When N-site S (S_N) (next to 4 Sc and 1 Y) in YSc2N3 (Cmcm, no. 63) (1/18 substitution) is calculated with HSE06 hybrid DFT (remark: doubtful: it includes the strain energy of another functional's geometry), the substitutional energy is 1.0 eV.
When O-site F (F_O) (site 4 of 6) in Ca2AgTeO6 (P1, no. 1) (1/18 substitution) is calculated with DFT (PBEsol), the substitutional energy is -1.8 eV.
When W-site Zr (Zr_W) in TiTa6W (Pm-3, no. 200) (1/4 substitution) is calculated with r2SCAN meta-GGA, the substitutional energy is 0.7 eV.
We ran DFT (PBEsol) on O-site S (S_O) in AgNCO (R-3, no. 148) (1/6 substitution) and found that its substitutional energy is 0.8 eV.
We ran DFT-LDA on Te-site Se (Se_Te) in Sn4Sb3Te (Cmmm, no. 65) (1/4 substitution) (remark: doubtful: it includes the strain energy of another functional's geometry) and found that its substitutional energy is -0.3 eV.
When S-site I (I_S) (next to 3 Mo) in NbMo3S4Se4 (Pmm2, no. 25) (1/16 substitution) is calculated with PET-OMat-S (machine-learned potential) (remark: doubtful: it includes the strain energy of another functional's geometry), the substitutional energy is 1.3 eV.
When O-site Cl (Cl_O) in SrScPO (Pmc2_1, no. 26) (1/8 substitution) is calculated with r2SCAN+D3(BJ), the substitutional energy is 3.5 eV.
When Se-site Te (Te_Se) in plumboselite (Pb3SeO5) (Cmc2_1, no. 36) (1/4 substitution) is calculated with HSE06 hybrid DFT (remark: doubtful: it includes the strain energy of another functional's geometry), the substitutional energy is -0.2 eV.
When Mo substituting for Ta in LiTaCoGa (F-43m) (1 in 8) is calculated with DFT-LDA (remark: doubtful: it includes the strain energy of another functional's geometry), the substitutional energy is 1.4 eV.
When Mo-site W (W_Mo) in Nb2MoSi2 (P4/mbm, no. 127) (1/6 substitution) is calculated with vdW-DF (remark: doubtful: it includes the strain energy of another functional's geometry), the substitutional energy is 0.3 eV.
We ran PET-MAD-S 1.6 (machine-learned potential) on Hf substituting for Ca (next to 3 Ir and 10 Sn) in Ca2RuIrSn4 (Amm2) (1 in 8) and found that its substitutional energy is 1.1 eV.
We ran DFT-LDA on Cu-site Li (Li_Cu) in ZrCuGaGe (P4/nmm, no. 129) (1/8 substitution) (remark: doubtful: it includes the strain energy of another functional's geometry) and found that its substitutional energy is -0.2 eV.
We ran SevenNet-l3i5+D3(BJ) (machine-learned potential) on O-site N (N_O) (site 5 of 5) in Li4TeO5 (P-1, no. 2) (1/20 substitution) and found that its substitutional energy is 4.9 eV.
We ran HSE06 hybrid DFT on Se-site P (P_Se) (site 4 of 4) in W3ReSe8 (Imm2, no. 44) (1/16 substitution) (remark: doubtful: it includes the strain energy of another functional's geometry) and found that its substitutional energy is -0.1 eV.
When In substituting for Ga (next to 2 N) in Ga3NAs2 (C2221) (1 in 12) is calculated with HSE06 hybrid DFT, the substitutional energy is 0.5 eV.
When vanadium-site Nb (Nb_V) in V2CrB6 (P6/mmm, no. 191) (1/12 substitution) is calculated with DFT (PBEsol), the substitutional energy is 0.4 eV.
We ran r2SCAN meta-GGA on W-site Zr (Zr_W) in monoclinic ZnWO4 (1/8 substitution) and found that its substitutional energy is 1.6 eV.
We ran HSE06 hybrid DFT on N-site O (O_N) (next to 3 Hf, 2 N and 3 Ti) in HfZrTiN3 (P-6m2, no. 187) (1/24 substitution) (remark: doubtful: it includes the strain energy of another functional's geometry) and found that its substitutional energy is -1.7 eV.
When Ge-site As (As_Ge) (site 2 of 2) in ordered Sn0.125Ge0.25Si0.625 (Pmm2, no. 25) (1/8 substitution) is calculated with MACE-MPA-0 (machine-learned potential), the substitutional energy is 0.1 eV.
We ran SevenNet-l3i5+D3(BJ) (machine-learned potential) on Mg-site Sb (Sb_Mg) in MgCd2HgS4 (Pm, no. 6) (1/4 substitution) and found that its substitutional energy is 3.2 eV.
We ran DFT (PBEsol) on Sc substituting for Zr (14-fold site) in Zr5Al2Sn (Fmmm) (1 in 20) and found that its substitutional energy is 0.1 eV.
When Ru substituting for Ir (next to 6 Ir, 4 Mg and 4 Zr) in MgZr2Ir3 (P4/mmm) (1 in 12) is calculated with TM (remark: doubtful: it includes the strain energy of another functional's geometry), the substitutional energy is 0.3 eV.
When Ga-site Si (Si_Ga) in In2GaP2Sb (Imm2, no. 44) (1/5 substitution) is calculated with HSE06 hybrid DFT (remark: doubtful), the substitutional energy is 1.7 eV.
When Pt substituting for Cu in Mo6IrCu (Pm-3) (1 in 4) is calculated with GAM, the substitutional energy is -0.9 eV.
We ran HSE06 hybrid DFT on Al-site Sn (Sn_Al) in WAl12 (Im-3, no. 204) (1/24 substitution) (remark: doubtful) and found that its substitutional energy is 0.5 eV.
When O-site B (B_O) in YCu6O8 (Fm-3m, no. 225) (1/32 substitution) is calculated with DFT (PBEsol), the substitutional energy is -0.1 eV.
When Ni-site Pt (Pt_Ni) in SrVNiAs2 (I-4m2, no. 119) (1/5 substitution) is calculated with BLYP (remark: doubtful: it includes the strain energy of another functional's geometry), the substitutional energy is -0.2 eV.
When O-site H (H_O) in 3R-AgAlO2 (1/14 substitution) is calculated with r2SCAN meta-GGA, the substitutional energy is 5.0 eV.
We ran r2SCAN meta-GGA on S-site N (N_S) (next to 2 Cd and 2 Hg) in Cd2HgZnS4 (P-4m2, no. 115) (1/16 substitution) and found that its substitutional energy is 3.7 eV.
When In-site Pb (Pb_In) (next to 3 Cu, 6 In and 2 Ni) in NiCuIn3 (P3m1, no. 156) (1/18 substitution) is calculated with PET-MAD-S 1.6 (machine-learned potential), the substitutional energy is 0.8 eV.
When W-site In (In_W) in WRh3 (P6_3/mmc, no. 194) (1/6 substitution) is calculated with HSE06 hybrid DFT, the substitutional energy is 0.0 eV.
We ran DFT (PBEsol) on S-site As (As_S) in WSTe (F-43m, no. 216) (1/16 substitution) and found that its substitutional energy is 1.4 eV.